Calculated properties

| compound | symmetry | case | method | remark | result | measured |
|---|---|---|---|---|---|---|
| SrIrIn2 (0 0 1) surface | Cmcm, orthorhombic | slab thickness = 4.0 Å | r²SCAN+SOC | - | work function Φ 3.56 eV | - |
| Pt8PdCu2 | C2/m, monoclinic | - | PET-OMAD-S (machine-learned potential) | - | incompressibility 242 GPa | - |
| InGa4As5 | I-4m2 | (100) surface, 4.1 Å film | HISS+SOC | - | computed smallest direct gap 2.254 eV | Ga0.8In0.2As (alloy, F-43m): band gap 1.13 eV (film, 300 K, direct, epitaxial single crystal on (100) GaAs, n = 1e17 to 1e18 cm-3, electroreflectance) |
| pyrite palladium diselenide (0 1 0) surface | - | slab thickness = 9.0 Å | HSE06 | doubtful: it includes the strain energy of another functional's geometry | surface energy -0.03 J/m² | - |
| CaPb2Te3 (0 1 0) surface | Immm, orthorhombic | slab thickness = 6.4 Å | r2SCAN | - | computed smallest direct gap 1.764 eV | - |
| ordered ZnSn0.5Si0.5O3 | C2, monoclinic | bismuth incorporated on the tin sublattice, sublattice concentration 1/4 | r2SCAN | - | net spin magnetisation per cell 1 Bohr magnetons; max. atomic spin moment ms 0.203 Bohr magnetons | - |
| Y2Pd5Cu5 | Pmmm, orthorhombic | strontium incorporated on the yttrium sublattice (18-fold site), sublattice concentration 1/4 | PBEsol | - | substitution energy 0.99 eV | - |
| HfPdAgAl | F-43m | - | optB86b-vdW | - | near-Fermi-level density of states (DOS, window half-width ≈ 0.2 eV) 0.405 states/eV per atom; average vF 5.197 10⁵ m/s | - |
| GeS2 | P42/nmc | Se substituting for Ge, 1 in 8 | DSH | - | computed largest gap near EF 2.437 eV; computed E_LUMO − E_HOMO 2.437 eV | undoped GeS2 (amorphous): optical gap 3.15 eV |
| ordered Ge0.3Si0.7 | I-4m2, tetragonal | - | r2SCAN | - | lattice constant a 3.895 Å; c lattice constant 27.53 Å | - |
| calcium magnesium tungstate (Ca2MgWO6) | P2_1/c, monoclinic | (0 1 0)-oriented surface, slab thickness = 8.3 Å | CHGNet 0.3.0 (machine-learned potential) | - | surface energy 1.16 J/m² | - |
| Nb3Mn5Co3Al | P3m1 | neutral Al-on-Nb antisite (next to 3 Al, 6 Co, 6 Mn and 1 Nb), 36-atom cell | PBEsol | - | mean outward relaxation of the nearest neighbours around the defect -0.018 Å; greatest distance moved by any host atom 0.051 Å | - |
| CrCo4Ga3 | P4/mmm | - | r2SCAN | - | ΔHf -0.12 eV/atom | - |
| Ba2Au2Sn (1 0 0) surface | Immm, orthorhombic | slab thickness = 9.5 Å | HSE06 | doubtful | near-Fermi-level density of states (DOS, window half-width ≈ 0.2 eV) 0.418 states/eV per atom | - |
| ordered Sn0.625Ge0.375O | Pmm2, orthorhombic | - | r²SCAN+rVV10 | - | me* 0.24 m_0 | - |
| ScBiO3 (1 0 0) surface | Pnma, orthorhombic | slab thickness = 5.8 Å | HSE06 | - | computed smallest direct gap 3.773 eV | - |
| CaCuBi | P6_3mc, hexagonal | - | r2SCAN | doubtful: it relaxed to a cell whose proportions differ from the given one's by over 8% | near-Fermi-level density of states (DOS, window half-width ≈ 0.4 eV) 0.149 states/eV per atom | - |
| eta-Ti3Cu3O | - | - | PBEsol | - | near-Fermi-level density of states (DOS, window half-width ≈ 0.4 eV) 0.886 states/eV per atom | - |
| MnAuZn2 (1 0 0) surface | I-4m2, tetragonal | slab thickness = 4.0 Å | PBEsol | - | work function Φ 4.30 eV | - |
| Si2AsNO | P2_1, monoclinic | - | PBEsol | - | ΔHf -1.08 eV/atom | - |
| HgGa2S2Se2 | P1, triclinic | neutral vacant gallium site (site 1 of 2), 35-atom simulation cell, with respect to the elemental phases | LDA | doubtful: it includes the strain energy of another functional's geometry | formation energy E_f 4.44 eV | - |
| LaIr2GeP | P4/nmm | - | optPBE-vdW | - | near-Fermi-level density of states (DOS, window half-width ≈ 0.4 eV) 0.561 states/eV per atom | - |
| SrCuP (11-20) surface | P-6m2, hexagonal | slab thickness = 6.1 Å | PBEsol | - | surface energy 1.07 J/m² | - |
| epsilon-FeSi | P213 | Ni substituting for Si, 1 in 16 | r2SCAN | doubtful: the cells may be in different spin or electronic states, so their differences needn't come from the stated change | substitution energy 0.94 eV | - |